Simulation summary

According to DFT-r2SCAN, glide on (110) with slip vector 1/2[1$\bar{1}$0] in calcium fluoride (CaF$_2$) (Fm$\bar{3}$m, #225) (interlayer distance across the slip plane: 1.92 Å) (remark: not checked against measurements) has a γ$_{usf}$, relaxed parallel as well as perpendicular to the slip plane of 1433 mJ/m² and a normalised shear displacement at the peak of the γ-line, relaxed laterally and along the normal of 0.5.